Relaxed structures from a DFT study of Hg on Ti's site in SrTiO3 (I4/mcm)

They can include metastable forms and reference structures, such as a clean host or a free molecule. Learned potentials proposed many of the starting structures, and made any amorphous part.

A periodic cell (HgO78Sr26Ti25, charge -1, net moment 1 μB), relaxed in HSE06:
130
Lattice="11.0356 -5.5178 0 8.2767 8.2767 3.913 -2.7588 2.759 11.7386" pbc="T T T"
Sr 8.278 0.009 1.947
Sr 5.532 2.737 1.934
Sr 11.039 -2.798 1.951
O 8.283 -2.571 2.031
O 10.913 -0.21 2.042
O 5.437 -0.136 2.003
Sr 2.769 0.011 1.966
O 2.719 2.854 2.019
O 9.565 -4.158 3.845
O 15.11 1.333 3.829
O 6.81 1.397 3.786
O 9.551 6.861 3.811
Ti 8.318 -2.756 3.889
Ti 5.551 0.009 3.904
Ti 11.046 -0.017 3.874
O 4.051 1.341 3.899
O 9.577 1.339 3.877
O 1.299 1.408 3.882
O 12.333 1.386 3.864
Ti 2.778 2.756 3.896
Ti 8.291 2.762 3.893
Ti 5.547 5.507 3.88
O 6.809 6.916 3.891
O 6.865 -1.354 4.047
O 12.399 -1.36 4.045
Ti 13.827 2.754 3.961
O 4.114 4.097 4.048
Ti 11.087 5.505 3.969
O 4.119 -1.416 4.072
O 9.634 -1.419 4.133
O 9.626 4.082 4.054
O 6.886 4.153 4.105
O 15.195 4.109 4.221
O 12.371 4.177 4.22
Sr 8.286 5.543 5.85
O 8.219 -2.898 5.942
Sr 11.041 -2.753 5.878
Sr 2.749 0.026 5.861
Sr 8.288 -0.023 5.87
Sr 13.796 -0.035 5.864
O 11.017 0.116 5.943
O 5.572 0.193 5.904
O 8.157 2.528 5.904
O 2.708 2.646 5.929
Sr 11.03 2.729 5.865
Sr 16.587 2.743 5.889
Sr 5.522 2.774 5.861
Sr 13.82 5.537 5.903
O 5.444 5.637 5.941
O 10.922 5.743 5.851
O 8.231 8.162 5.913
O 13.791 2.515 5.972
O 9.539 4.121 7.576
O 12.371 4.1 7.62
Ti 8.289 -2.755 7.818
O 6.84 -1.409 7.794
O 9.589 -1.364 7.79
Ti 5.549 0.021 7.798
Ti 11.054 -0.001 7.799
Ti 2.781 2.765 7.813
Ti 8.297 2.766 7.762
Ti 13.813 2.757 7.802
O 1.306 4.107 7.807
O 6.812 4.091 7.783
O 4.048 4.175 7.794
O 15.102 4.156 7.784
Ti 5.525 5.528 7.805
Ti 11.076 5.498 7.814
Ti 8.308 8.272 7.842
O 1.369 1.347 7.954
O 6.882 1.337 8.043
O 12.391 1.341 8.01
O 4.141 1.438 7.951
O 9.636 1.395 7.957
O 15.166 1.402 8.034
O 6.873 6.858 7.952
O 9.616 6.945 7.959
O 10.875 5.145 9.545
Sr 8.269 5.519 9.735
O 8.203 -2.627 9.837
O 5.404 -0.176 9.849
O 10.975 -0.133 9.848
Sr 8.278 -0.019 9.775
Sr 2.755 0.074 9.795
Sr 11.026 2.682 9.764
Sr 0.009 2.757 9.796
Sr 5.522 2.76 9.772
O 2.729 2.867 9.834
O 8.301 2.923 9.842
O 5.498 5.358 9.841
Sr 2.767 5.501 9.776
Sr 13.821 5.539 9.779
Sr 5.528 8.285 9.775
O 8.166 8.455 9.808
O 13.703 2.931 9.851
O 9.469 6.902 11.538
O 12.418 7.022 11.505
O 6.799 1.413 11.641
Ti 5.514 -0.042 11.725
Ti 11.055 -0.008 11.712
O 4.045 1.339 11.714
O 9.547 1.294 11.707
O 1.298 1.399 11.655
O 12.326 1.383 11.706
Ti -2.715 2.745 11.732
Ti 8.257 2.714 11.702
Ti 2.786 2.761 11.735
Ti 13.838 2.752 11.712
Ti 5.551 5.522 11.71
O 4.039 6.821 11.655
O 6.77 6.948 11.691
Hg 11.023 5.492 11.759
Ti 8.269 8.31 11.757
O 9.648 -1.444 11.877
O 6.878 -1.334 11.87
O 4.117 4.086 11.882
O 15.211 4.057 11.879
O 1.358 4.154 11.863
O 6.878 4.165 11.886
O 6.9 9.706 11.909
O 9.587 3.982 12.079
O 12.528 4.084 12.08
Sr 11.056 2.702 13.721
Sr 8.278 5.514 13.719
Sr 13.831 5.506 13.724
O 5.471 5.651 13.747
O 8.266 8.101 13.727
Sr 5.544 8.27 13.703
O 2.798 8.066 13.777
O 10.955 5.887 13.987

A periodic cell (HgO78Sr26Ti25), relaxed in HSE06:
130
Lattice="11.0356 -5.5178 0 8.2767 8.2767 3.913 -2.7588 2.759 11.7386" pbc="T T T"
O 7.969 -2.637 1.71
Sr 11.155 -2.579 1.812
O 5.63 0.013 1.905
O 11.208 0.114 1.873
O 2.627 2.809 1.924
Sr 2.799 0.017 1.95
Sr 8.271 -0.046 1.972
Sr 5.507 2.734 1.967
O 10.162 -4.58 2.695
O 9.875 -1.358 3.643
O 4.095 -1.313 3.793
O 4.078 1.44 3.766
O 9.604 1.385 3.807
O 15.114 1.398 3.806
O 4.204 4.153 3.806
O 9.687 4.175 3.811
Hg 8.424 -2.901 3.859
Ti 2.744 2.725 3.944
Ti 8.265 2.712 3.944
Ti 13.774 2.749 3.929
O 6.944 4.242 3.95
Ti 5.513 5.466 3.917
O 9.595 6.965 3.893
O 12.523 -1.238 3.962
Ti 5.496 -0.024 3.952
Ti 11.071 -0.007 3.951
O 1.338 1.454 4.039
O 6.842 1.5 3.95
O 12.358 1.501 3.961
O 12.438 4.242 3.99
Ti 11.021 5.49 3.977
O 6.854 7 3.99
O 6.812 -1.218 4.075
O 10.894 0.001 5.83
Sr 16.407 2.634 5.783
O 2.87 2.811 5.844
O 8.388 2.816 5.823
O 13.884 2.81 5.816
O 5.424 5.56 5.839
Sr 2.799 0.009 5.924
Sr 8.276 -0.022 5.887
Sr 13.803 -0.017 5.895
O 5.329 0.121 5.85
Sr 11.029 2.746 5.895
Sr 5.503 2.759 5.884
Sr 8.253 5.484 5.864
Sr 13.765 5.521 5.882
O 10.916 5.576 5.851
O 8.365 8.379 5.905
O 8.63 -2.719 6.04
Sr 11.149 -2.688 5.962
O 6.887 -1.339 7.668
O 1.362 1.433 7.727
O 6.892 1.439 7.682
O 12.356 1.435 7.678
O 1.386 4.213 7.715
O 6.912 4.202 7.713
O 12.44 4.197 7.724
Ti 8.308 -2.805 7.789
Ti 5.528 -0.04 7.828
Ti 8.267 2.732 7.843
O 6.87 6.961 7.808
Ti 11.044 -0.013 7.88
O 15.085 1.295 7.853
O 4.098 1.411 7.918
O 9.631 1.419 7.866
Ti 2.777 2.73 7.875
Ti 13.794 2.699 7.866
O 4.177 4.122 7.872
O 9.677 4.183 7.868
Ti 5.513 5.481 7.856
Ti 11.073 5.466 7.875
O 9.677 -1.317 8.017
O 15.184 3.931 7.973
O 9.635 6.93 7.973
Ti 8.333 8.178 7.996
O 5.666 0.055 9.692
O 8.155 2.811 9.719
O 2.602 2.86 9.741
O 11.196 5.552 9.739
O 7.997 8.503 9.747
O 8.096 -2.704 9.794
Sr 2.751 -0.02 9.777
Sr 8.28 0.024 9.768
O 11.198 0.097 9.769
Sr 5.519 2.737 9.78
Sr 11.023 2.742 9.799
O 13.627 2.717 9.773
Sr 0.013 2.761 9.816
Sr 2.766 5.486 9.801
O 5.587 5.541 9.756
Sr 8.243 5.457 9.813
Sr 13.807 5.486 9.782
Sr 5.437 8.175 9.863
O 4.077 1.425 11.487
O 9.662 4.199 11.546
O 9.671 -1.326 11.616
O 9.641 1.437 11.609
O 15.176 4.17 11.608
O 9.628 6.962 11.553
Ti 5.511 -0.045 11.7
O 4.154 4.165 11.653
Ti 11.007 5.501 11.749
O 4.115 6.925 11.662
O 6.926 -1.29 11.775
Ti 11.053 -0.029 11.754
O 1.335 1.465 11.781
O 6.889 1.472 11.765
Ti 2.77 2.708 11.753
Ti 13.767 2.73 11.767
Ti 8.278 2.765 11.751
O 1.385 4.216 11.804
O 6.909 4.212 11.773
O 12.411 4.19 11.792
Ti 5.499 5.472 11.78
O 12.409 6.941 11.785
O 6.888 6.956 11.767
Ti 8.251 8.274 11.828
O 12.402 1.444 11.857
O 6.893 9.682 11.988
O 10.858 5.553 13.625
Sr 11.054 2.76 13.712
O 13.91 2.832 13.674
Sr 8.247 5.505 13.718
Sr 13.748 5.493 13.656
O 5.427 5.563 13.661
Sr 5.499 8.235 13.708
O 8.405 8.282 13.68
O 12.43 6.884 15.423
Ti 16.494 5.517 15.503

A periodic cell (HgO78Sr26Ti25, charge +2), relaxed in HSE06:
130
Lattice="11.0356 -5.5178 0 8.2767 8.2767 3.913 -2.7588 2.759 11.7386" pbc="T T T"
Sr 8.277 -0.012 1.941
Sr 5.518 2.74 1.921
Sr 11.047 -2.783 1.964
O 8.26 -2.686 1.991
O 5.453 0.033 1.993
O 10.992 0.035 1.984
O 2.762 2.78 1.979
Sr 2.823 0.031 2.061
Ti 8.307 -2.78 3.836
O 9.629 -4.131 3.902
O 6.917 -1.313 3.922
O 12.44 -1.286 3.911
Ti 5.506 -0.082 3.887
Ti 11.065 -0.01 3.864
O 15.102 1.325 3.939
O 6.853 1.436 3.909
O 1.336 1.451 3.903
O 9.637 1.487 3.944
O 12.363 1.478 3.916
O 17.772 1.525 3.893
Ti 2.753 2.706 3.882
Ti 8.181 2.672 3.872
Ti 13.862 2.701 3.865
O 4.183 4.118 3.945
O 6.92 4.199 3.935
O 9.703 4.19 3.95
O 12.544 4.265 3.914
Ti 5.499 5.42 3.866
Ti 11.283 5.547 3.934
O 9.325 5.593 3.924
Hg 8.355 8.167 3.917
O 4.176 -1.383 3.99
O 9.669 -1.349 3.96
O 4.083 1.376 3.976
O 15.273 4.067 3.951
Sr 11.063 -2.76 5.838
Sr 8.294 -0.017 5.837
Sr 13.794 -0.021 5.843
O 8.24 -2.722 5.895
Sr 2.771 -0.046 5.883
O 5.576 0.025 5.904
O 11.037 0.046 5.891
Sr 5.492 2.712 5.861
Sr 11.051 2.72 5.879
Sr 16.563 2.725 5.863
O 2.72 2.822 5.88
O 8.221 2.783 5.897
O 13.781 2.781 5.895
O 5.524 5.545 5.905
Sr 13.87 5.483 5.907
O 11.128 5.592 5.875
O 8.312 8.181 5.878
Sr 8.162 5.454 6.048
Ti 8.327 -2.776 7.715
O 9.591 -1.314 7.817
Ti 5.523 -0.068 7.791
Ti 11.06 -0.01 7.771
O 1.426 1.36 7.812
O 15.2 1.45 7.842
O 4.169 1.468 7.785
O 9.686 1.455 7.823
Ti 2.773 2.715 7.769
Ti 8.261 2.69 7.784
Ti 13.812 2.739 7.773
O 1.316 4.137 7.844
O 12.377 4.133 7.844
O 4.081 4.215 7.835
O 9.628 4.211 7.802
O 15.143 4.201 7.841
Ti 5.488 5.477 7.798
Ti 11.029 5.464 7.803
O 6.849 -1.42 7.926
O 6.947 1.358 7.877
O 12.437 1.371 7.851
O 6.841 4.13 7.878
O 6.925 6.896 7.877
O 9.702 6.956 7.858
Ti 8.293 8.22 7.933
Sr 2.822 -0.022 9.706
Sr 8.292 -0.014 9.728
Sr 5.517 2.75 9.722
Sr 11.028 2.747 9.731
Sr 0.064 2.813 9.67
Sr 2.78 5.522 9.733
Sr 5.525 8.255 9.741
O 8.432 -2.917 9.787
O 10.972 0.017 9.808
O 5.421 0.085 9.78
O 2.752 2.782 9.796
O 8.307 2.79 9.811
O 13.771 2.778 9.8
O 5.473 5.539 9.813
Sr 8.282 5.472 9.791
O 11.019 5.505 9.802
Sr 13.792 5.488 9.755
O 8.301 8.299 9.761
O 6.965 -1.01 11.714
Ti 5.512 -0.007 11.672
Ti 11.121 0.033 11.691
O 12.25 1.503 11.725
O 1.129 1.607 11.723
O 6.703 1.628 11.728
Ti 8.246 2.681 11.693
Ti 2.814 2.786 11.691
Ti 13.818 2.762 11.668
O 15.204 4.093 11.735
O 1.499 4.33 11.731
O 6.983 4.299 11.748
Ti 11.031 5.443 11.698
Ti 5.562 5.487 11.693
O 4.01 6.846 11.747
O 9.581 6.86 11.737
O 6.813 7.008 11.73
O 12.365 6.981 11.722
O 6.951 9.725 11.658
O 9.473 1.242 11.781
O 3.917 1.318 11.787
O -1.111 3.833 11.779
O 4.222 4.056 11.771
O 9.733 4.078 11.787
O 12.472 4.233 11.758
Ti 8.291 8.249 11.804
Sr 5.416 8.222 13.517
Sr 11.029 2.738 13.674
O 13.757 2.75 13.713
Sr 8.299 5.47 13.66
Sr 13.795 5.483 13.657
O 5.493 5.56 13.714
O 11.059 5.553 13.717
O 8.316 8.323 13.687

A periodic cell (HgO78Sr26Ti25, charge +2), relaxed in HSE06:
130
Lattice="11.0356 -5.5178 0 8.2767 8.2767 3.913 -2.7588 2.759 11.7386" pbc="T T T"
O 8.155 -2.572 1.942
Sr 11.156 -2.603 1.861
Sr 8.285 0.005 1.945
O 11.065 0.011 1.928
O 2.705 2.865 1.928
Sr 2.795 -0.003 1.958
O 5.567 -0.02 1.952
Sr 5.504 2.742 1.964
O 10.151 -4.637 2.702
O 9.551 1.314 3.847
O 4.055 1.423 3.803
O 15.087 1.383 3.828
Hg 8.391 -2.835 3.876
O 9.87 -1.551 3.895
O 4.135 -1.34 3.914
Ti 5.503 -0.005 3.903
Ti 11.135 0.06 3.947
O 12.306 1.497 3.87
O 6.801 1.554 3.9
Ti 2.748 2.715 3.943
Ti 8.261 2.708 3.934
Ti 13.823 2.774 3.914
O 4.218 4.145 3.902
O 9.717 4.139 3.908
O 15.205 4.127 3.902
O 6.974 4.277 3.945
Ti 5.526 5.458 3.921
O 6.832 7.039 3.852
O 9.565 6.952 3.893
O 12.513 -1.226 3.951
O 1.331 1.476 3.963
O 12.451 4.248 3.986
Ti 11.04 5.472 3.976
O 6.847 -1.128 4.16
O 8.559 -3.042 5.831
O 11.011 0.098 5.841
Sr 16.396 2.641 5.772
O 13.796 2.728 5.837
O 5.507 5.611 5.846
Sr 2.802 0.006 5.919
Sr 8.317 0.048 5.886
Sr 13.832 -0.037 5.898
O 5.36 0.203 5.904
O 2.824 2.77 5.872
Sr 5.52 2.781 5.886
O 8.316 2.763 5.851
Sr 11.04 2.759 5.898
Sr 8.271 5.468 5.881
Sr 13.813 5.502 5.861
O 10.98 5.625 5.865
O 8.305 8.288 5.897
Sr 11.145 -2.7 5.959
O 6.893 -1.361 7.606
Ti 5.548 -0.029 7.739
O 12.442 4.186 7.739
Ti 8.295 -2.824 7.83
O 9.638 -1.313 7.772
O 1.398 1.424 7.822
O 6.923 1.399 7.83
O 12.423 1.43 7.83
Ti 8.294 2.744 7.849
O 15.238 4.108 7.756
O 1.372 4.196 7.763
O 4.148 4.18 7.815
O 6.891 4.17 7.753
O 9.663 4.199 7.808
Ti 11.028 -0.049 7.862
O 9.672 1.447 7.866
O 15.159 1.394 7.857
Ti 2.797 2.72 7.867
Ti 13.764 2.667 7.851
Ti 5.534 5.485 7.864
Ti 11.086 5.47 7.864
O 6.926 6.921 7.91
O 4.143 1.438 7.964
O 9.692 6.952 7.96
Ti 8.359 8.164 8.005
O 8.189 -2.604 9.738
O 5.607 -0.059 9.786
Sr 2.77 -0.011 9.777
Sr 8.31 0.042 9.756
O 11.068 -0.003 9.755
Sr 0.043 2.745 9.814
Sr 11.032 2.739 9.81
Sr 5.534 2.755 9.779
O 2.702 2.873 9.788
O 8.239 2.852 9.758
O 13.768 2.852 9.756
Sr 2.763 5.476 9.805
O 5.534 5.495 9.777
Sr 8.272 5.458 9.829
O 11.115 5.486 9.772
Sr 13.793 5.487 9.767
O 8.109 8.507 9.768
Sr 5.456 8.166 9.857
Ti 5.583 -0.025 11.632
O 4.098 1.378 11.635
O 9.627 1.426 11.649
O 9.624 6.954 11.607
O 9.682 -1.347 11.71
O 1.334 1.477 11.734
O 6.862 1.458 11.71
O 12.394 1.457 11.703
Ti 2.773 2.701 11.745
O 9.666 4.181 11.715
O 15.204 4.183 11.718
Ti 11.048 5.499 11.748
O 4.11 6.919 11.675
O 6.881 6.977 11.722
O 12.407 6.955 11.738
O 6.946 -1.278 11.806
Ti 11.047 -0.052 11.763
Ti 13.776 2.71 11.759
Ti 8.298 2.762 11.754
O 4.171 4.147 11.756
O 1.404 4.223 11.8
O 6.919 4.215 11.777
O 12.424 4.206 11.796
Ti 5.511 5.467 11.775
Ti 8.273 8.254 11.822
O 6.91 9.739 11.926
Sr 13.756 5.487 13.649
Sr 11.064 2.755 13.699
O 13.831 2.763 13.665
Sr 8.265 5.514 13.7
O 5.496 5.601 13.682
O 10.959 5.62 13.672
Sr 5.511 8.217 13.71
O 8.331 8.267 13.694
Ti 16.509 5.506 15.509

A periodic cell (HgO78Sr26Ti25, charge +1, net moment 1 μB), relaxed in HSE06:
130
Lattice="11.0356 -5.5178 0 8.2767 8.2767 3.913 -2.7588 2.759 11.7386" pbc="T T T"
Sr 5.515 2.745 1.93
Sr 11.046 -2.786 1.967
O 8.265 -2.683 1.989
O 5.446 0.023 1.992
Sr 8.28 -0.029 1.951
O 10.993 0.035 1.979
O 2.788 2.802 1.987
Sr 2.813 0.034 2.069
O 9.622 -4.143 3.915
Ti 8.29 -2.798 3.865
O 6.925 -1.301 3.92
O 12.447 -1.272 3.912
Ti 5.503 -0.083 3.891
Ti 11.054 -0.015 3.867
O 15.046 1.289 3.929
O 6.842 1.441 3.898
O 1.332 1.463 3.918
O 9.621 1.474 3.941
O 12.332 1.513 3.904
O 17.687 1.47 3.905
Ti 2.774 2.727 3.879
Ti 8.177 2.668 3.874
Ti 13.847 2.688 3.861
O 6.916 4.192 3.943
O 12.559 4.298 3.92
Ti 5.52 5.446 3.86
O 9.315 5.589 3.928
Ti 11.278 5.561 3.888
Hg 8.36 8.163 3.914
O 4.188 -1.397 3.997
O 9.685 -1.348 3.952
O 4.073 1.359 3.972
O 15.294 4.047 3.954
O 4.176 4.094 3.97
O 9.708 4.187 3.964
Sr 11.049 -2.774 5.829
Sr 8.283 -0.04 5.844
Sr 13.791 -0.03 5.843
O 8.249 -2.72 5.872
Sr 2.766 -0.04 5.872
O 5.572 0.045 5.898
O 11.05 0.063 5.88
Sr 5.49 2.722 5.857
Sr 11.043 2.72 5.877
Sr 16.555 2.722 5.866
O 2.723 2.81 5.892
O 8.22 2.776 5.897
O 13.788 2.779 5.888
O 5.513 5.536 5.924
Sr 13.865 5.477 5.908
O 11.115 5.608 5.883
Sr 8.152 5.452 6.048
O 8.329 8.164 5.973
Ti 8.297 -2.819 7.749
O 9.603 -1.287 7.789
Ti 5.52 -0.067 7.789
Ti 11.031 -0.033 7.764
O 1.444 1.351 7.835
O 12.46 1.368 7.839
O 4.186 1.481 7.801
O 9.703 1.468 7.824
O 15.216 1.459 7.849
Ti 2.771 2.716 7.769
Ti 8.258 2.689 7.789
Ti 13.786 2.721 7.772
O 1.313 4.129 7.839
O 12.374 4.122 7.832
O 4.072 4.221 7.849
O 9.62 4.217 7.798
O 15.141 4.213 7.83
Ti 5.484 5.48 7.802
Ti 11.025 5.468 7.781
O 6.84 -1.418 7.886
O 6.962 1.347 7.885
O 6.835 4.116 7.877
O 6.935 6.874 7.916
O 9.724 6.953 7.902
Ti 8.299 8.222 7.886
Sr 0.051 2.796 9.646
O 8.414 -2.863 9.689
Sr 2.823 -0.027 9.695
Sr 8.285 -0.037 9.734
Sr 5.517 2.742 9.725
Sr 11.018 2.733 9.732
Sr 2.764 5.517 9.727
Sr 5.516 8.25 9.741
O 11.001 0.029 9.794
O 5.437 0.064 9.783
O 2.75 2.787 9.808
O 8.309 2.796 9.808
O 13.773 2.786 9.791
O 5.469 5.524 9.825
Sr 8.285 5.476 9.78
O 11.033 5.486 9.811
Sr 13.793 5.472 9.762
O 8.317 8.299 9.791
O 6.976 9.733 11.642
O 6.976 -1.022 11.733
Ti 5.511 -0.025 11.69
Ti 11.095 -0.034 11.685
O 12.267 1.535 11.714
O 1.098 1.644 11.729
O 6.707 1.624 11.724
Ti 8.249 2.679 11.696
Ti 13.768 2.716 11.665
Ti 2.811 2.784 11.695
O 15.228 4.087 11.713
O 1.56 4.369 11.731
Ti 11.033 5.44 11.689
Ti 5.556 5.474 11.695
O 4.015 6.837 11.742
O 9.582 6.851 11.744
O 6.813 7.013 11.737
O 12.359 6.997 11.714
Ti 8.287 8.243 11.743
O 3.906 1.299 11.779
O 9.486 1.264 11.776
O -1.063 3.962 11.787
O 4.253 4.03 11.789
O 9.747 4.075 11.791
O 6.999 4.308 11.75
O 12.5 4.254 11.772
Sr 5.414 8.22 13.509
Sr 8.298 5.475 13.649
Sr 11.028 2.724 13.665
O 13.756 2.727 13.707
Sr 13.798 5.478 13.658
O 5.497 5.571 13.718
O 11.062 5.568 13.718
O 8.316 8.334 13.701

A periodic cell (HgO78Sr26Ti25, charge +1, net moment 1 μB), relaxed in HSE06:
130
Lattice="11.0356 -5.5178 0 8.2767 8.2767 3.913 -2.7588 2.759 11.7386" pbc="T T T"
O 8.138 -2.553 1.802
Sr 11.151 -2.618 1.839
Sr 2.795 -0.003 1.94
O 5.568 -0.028 1.913
Sr 8.268 -0.003 1.936
O 11.08 0.011 1.889
Sr 5.496 2.74 1.949
O 2.702 2.877 1.907
O 10.123 -4.643 2.682
Hg 8.39 -2.845 3.845
O 9.54 1.313 3.814
O 4.028 1.393 3.767
O 15.074 1.363 3.794
O 12.297 1.528 3.822
O 15.221 4.111 3.846
O 6.811 7.049 3.836
O 9.939 -1.498 3.872
O 4.172 -1.374 3.886
O 12.566 -1.188 3.933
Ti 5.504 -0.009 3.923
Ti 11.102 0.007 3.935
O 1.296 1.511 3.933
O 6.782 1.572 3.867
Ti 2.744 2.72 3.935
Ti 8.259 2.708 3.923
Ti 13.773 2.733 3.902
O 4.248 4.112 3.892
O 9.733 4.125 3.887
O 6.993 4.296 3.93
Ti 5.523 5.453 3.908
O 9.551 6.93 3.868
O 12.474 4.27 3.979
Ti 11.037 5.473 3.961
O 6.89 -1.107 4.092
Sr 16.372 2.633 5.743
O 11.018 0.113 5.819
O 13.784 2.695 5.799
O 2.816 2.761 5.84
O 8.318 2.758 5.82
O 5.499 5.617 5.826
O 10.976 5.638 5.84
O 8.504 -3.007 5.917
Sr 2.81 0.009 5.912
Sr 8.305 0.035 5.883
Sr 13.819 -0.035 5.893
O 5.374 0.191 5.862
Sr 11.038 2.745 5.881
Sr 5.512 2.768 5.882
Sr 8.264 5.473 5.862
Sr 13.807 5.496 5.857
O 8.292 8.288 5.884
Sr 11.129 -2.7 5.95
O 6.873 -1.374 7.61
O 12.392 4.147 7.704
O 15.135 4.077 7.714
O 1.355 4.179 7.726
O 6.871 4.155 7.718
Ti 8.303 -2.829 7.774
O 9.629 -1.298 7.77
Ti 5.539 -0.045 7.775
O 1.401 1.407 7.794
O 6.936 1.392 7.79
O 12.427 1.401 7.817
O 15.166 1.388 7.847
O 9.682 1.462 7.846
Ti 8.283 2.743 7.836
Ti 13.785 2.689 7.845
O 4.134 4.184 7.785
O 9.63 4.23 7.773
Ti 5.526 5.481 7.849
Ti 11.077 5.463 7.85
Ti 11.038 -0.031 7.853
O 4.145 1.448 7.924
Ti 2.786 2.724 7.864
O 6.943 6.905 7.893
O 9.714 6.99 7.949
Ti 8.354 8.176 7.985
O 8.195 -2.599 9.744
O 5.601 -0.048 9.723
Sr 8.291 0.029 9.742
O 11.071 -0.013 9.739
O 13.757 2.85 9.742
O 2.683 2.891 9.747
O 8.238 2.866 9.721
O 11.122 5.477 9.737
O 8.078 8.533 9.741
Sr 2.765 -0.021 9.768
Sr 5.52 2.74 9.768
Sr 11.03 2.738 9.791
Sr 0.029 2.758 9.799
Sr 2.755 5.486 9.789
O 5.536 5.488 9.75
Sr 8.264 5.458 9.81
Sr 13.796 5.489 9.757
Sr 5.448 8.167 9.842
O 4.068 1.381 11.552
O 9.615 1.411 11.613
O 4.096 6.904 11.642
O 9.612 6.941 11.557
O 9.696 -1.362 11.712
Ti 5.547 -0.051 11.66
O 1.311 1.494 11.699
O 6.861 1.484 11.653
O 12.378 1.468 11.684
Ti 2.764 2.7 11.742
Ti 8.272 2.744 11.736
O 4.182 4.136 11.727
O 9.682 4.172 11.674
O 15.207 4.152 11.742
Ti 11.025 5.494 11.734
O 6.866 6.987 11.69
O 12.395 6.965 11.694
O 6.958 -1.258 11.771
Ti 11.044 -0.044 11.75
Ti 13.772 2.72 11.754
O 1.414 4.239 11.782
O 6.931 4.231 11.757
O 12.438 4.215 11.777
Ti 5.503 5.469 11.76
Ti 8.264 8.259 11.809
O 6.931 9.734 11.955
Sr 13.752 5.489 13.637
O 10.948 5.629 13.63
O 13.822 2.738 13.652
Sr 11.048 2.755 13.678
Sr 8.249 5.501 13.682
O 5.49 5.609 13.653
Sr 5.506 8.229 13.689
O 8.349 8.235 13.672
Ti 16.506 5.508 15.478

A periodic cell (HgO78Sr26Ti25, charge -1, net moment 1 μB), relaxed in HSE06:
130
Lattice="11.0356 -5.5178 0 8.2767 8.2767 3.913 -2.7588 2.759 11.7386" pbc="T T T"
O 7.98 -2.613 1.703
Sr 11.153 -2.564 1.785
Sr 2.82 0.035 1.912
O 5.622 -0.027 1.925
Sr 8.287 -0.02 1.911
O 11.205 0.092 1.914
Sr 5.524 2.745 1.925
O 2.618 2.804 1.948
O 10.184 -4.574 2.697
O 9.83 -1.322 3.702
O 15.153 4.148 3.727
Hg 8.409 -2.905 3.831
O 4.035 -1.284 3.84
O 9.653 1.417 3.813
O 15.148 1.421 3.801
O 4.116 1.461 3.771
Ti 13.783 2.765 3.816
O 4.164 4.179 3.828
O 9.634 4.185 3.85
Ti 5.541 0.001 3.888
Ti 11.083 0.004 3.855
O 6.88 1.427 3.944
Ti 2.762 2.729 3.889
Ti 8.302 2.749 3.865
Ti 5.523 5.481 3.854
Ti 11.046 5.519 3.904
O 9.628 6.983 3.886
O 12.48 -1.287 3.984
O 1.376 1.394 4.042
O 12.408 1.453 3.993
O 6.902 4.187 3.979
O 12.404 4.191 4.031
O 6.897 6.95 3.985
O 6.75 -1.294 4.11
Sr 16.436 2.653 5.726
Sr 8.287 -0.001 5.81
Sr 13.824 -0.013 5.825
Sr 5.526 2.767 5.832
Sr 11.046 2.758 5.822
Sr 8.26 5.489 5.818
Sr 13.781 5.543 5.807
Sr 11.177 -2.67 5.916
Sr 2.827 0.025 5.884
O 10.893 0.023 5.864
O 5.339 0.131 5.87
O 2.867 2.786 5.851
O 8.371 2.768 5.858
O 13.899 2.786 5.864
O 5.427 5.578 5.856
O 10.907 5.588 5.886
O 8.361 8.348 5.912
O 8.653 -2.81 6.026
O 6.929 -1.325 7.636
O 6.846 1.454 7.734
O 12.308 1.472 7.727
O 1.415 4.243 7.704
O 6.943 4.225 7.721
O 12.475 4.232 7.723
Ti 8.329 -2.79 7.77
Ti 5.568 -0.003 7.775
Ti 11.052 0 7.782
O 1.327 1.458 7.753
Ti 2.799 2.742 7.829
Ti 13.815 2.703 7.754
Ti 8.313 2.764 7.76
Ti 5.524 5.495 7.804
Ti 11.102 5.498 7.774
O 6.831 6.989 7.83
O 15.043 1.252 7.876
O 4.064 1.367 7.933
O 9.587 1.37 7.9
O 4.212 4.082 7.856
O 9.699 4.121 7.869
O 9.705 -1.367 8.001
O 15.213 3.883 8.019
O 9.586 6.871 8.008
Ti 8.346 8.177 8.002
Sr 2.779 -0.005 9.735
O 5.657 -0.002 9.698
Sr 8.291 0.032 9.721
Sr 5.539 2.745 9.734
Sr 11.033 2.75 9.734
O 2.605 2.876 9.74
Sr 13.811 5.499 9.739
O 8.096 -2.694 9.79
O 11.186 0.064 9.791
O 13.618 2.732 9.812
Sr 0.033 2.777 9.778
O 8.164 2.824 9.758
Sr 2.772 5.49 9.758
O 5.577 5.511 9.764
Sr 8.252 5.453 9.783
O 11.178 5.503 9.774
Sr 5.45 8.176 9.849
O 7.999 8.509 9.756
O 4.112 1.443 11.47
Ti 8.24 -2.742 11.579
O 9.629 -1.308 11.631
O 9.67 1.46 11.623
O 9.62 4.22 11.603
O 15.143 4.189 11.632
Ti 11.045 5.528 11.649
O 9.656 6.981 11.557
Ti 5.538 -0.023 11.673
Ti 11.072 -0.013 11.688
Ti 2.792 2.731 11.695
Ti 13.774 2.748 11.683
Ti 8.3 2.782 11.663
O 4.113 4.181 11.681
Ti 5.517 5.494 11.726
O 4.137 6.943 11.669
O 6.886 -1.345 11.792
O 1.367 1.421 11.77
O 6.92 1.424 11.751
O 12.375 4.149 11.839
O 1.347 4.174 11.824
O 6.873 4.16 11.803
O 6.908 6.907 11.758
O 12.427 6.89 11.78
Ti 8.265 8.294 11.798
O 12.424 1.398 11.87
O 6.861 9.637 12.017
Sr 13.764 5.514 13.617
Sr 11.063 2.761 13.658
O 13.914 2.804 13.701
Sr 8.262 5.512 13.652
O 5.424 5.563 13.678
O 10.852 5.568 13.67
Sr 5.495 8.239 13.681
O 8.4 8.242 13.694
